Calculated properties

A Zn atom (bonded to 3 O; 3.46 Å from the defect) at an O vacancy (charge +2; the missing O was bonded to 2 Ga and 1 Zn; nearest metals Ga at 2.3 Å, Zn at 2.4 Å, Ga at 2.4 Å, Ga at 3.1 Å and In at 3.5 Å) in amorphous InGaZnO4 (a-InGaZnO4) was studied in LAK on r²SCAN geometries (remark: such values missed their lab check; a learned potential made the glass), where its ⁶⁷Zn NMR quadrupolar coupling parameter C_Q equals 51.8 MHz.

The cell's unreacted O-H bonds (5, held in place) around the step O-H* + InMe3 → O-InMe2* + CH4 on α-cristobalite SiO2(101) with 4.9 single silanols per nm² (1.6 nm² cell) was studied in PBEsol Born charges (remark: not checked against measurements; rough, from few k-points), where its pre-reaction IR intensity summed over their stretching modes, with the field perpendicular to the surface equals 34 km/mol.